formula; symmetry; method; remark; result; measured
K2RuS2; Immm; r2SCAN; -; "site magnetic moment (max.) 1.30 μB; magnetization 0.00 T; energy of the lowest non-ferromagnetic order relative to the ferromagnetic state -116.7 meV per magnetic atom"; -
Ce2ThO5; R-3m, No. 166; r2SCAN; -; site magnetic moment (max.) 0.91 μB; -
Ba2ZrReO6; Fm-3m, No. 225; PBE0; -; "site magnetic moment (max.) 1.43 μB; magnetization 0.00 T; energy of the lowest non-ferromagnetic order relative to the ferromagnetic state -78 meV per magnetic atom"; -
τ-MnAl; P4/mmm; r2SCAN; -; "site magnetic moment (max.) 3.16 μB; magnetization 0.00 T; absolute spin polarisation at the Fermi level 0.0 %; energy of the lowest non-ferromagnetic order relative to the ferromagnetic state -47.6 meV per magnetic atom"; "MnAl (L1_0, P4/mmm): saturation magnetisation = 0.704 T; MnAl (τ, P4/mmm): ordered moment = 1.94 μB (for Mn)"
MgCoGe2; Pnma, No. 62; r2SCAN; -; "site magnetic moment (max.) 0.16 μB; magnetization 0.02 T; absolute spin polarisation at the Fermi level 13 %"; -
Tl2ReI6; Fm-3m; r2SCAN+rVV10; -; "site magnetic moment (max.) 2.05 μB; magnetization 0.00 T; energy of the lowest non-ferromagnetic order relative to the ferromagnetic state -30.6 meV per magnetic atom"; -
MnRhSbO6; P42nm, No. 102; r2SCAN+U; the magnetic order is undecided; "site magnetic moment (max.) 2.67 μB; magnetization 0.37 T; energy of the lowest non-ferromagnetic order relative to the ferromagnetic state 2 meV per magnetic atom"; -
CeMg8Al; C2/m, No. 12; PBE; -; "site magnetic moment (max.) 0.90 μB; magnetization 0.00 T; absolute spin polarisation at the Fermi level 0.0 %; energy of the lowest non-ferromagnetic order relative to the ferromagnetic state 0.0 meV per magnetic atom"; -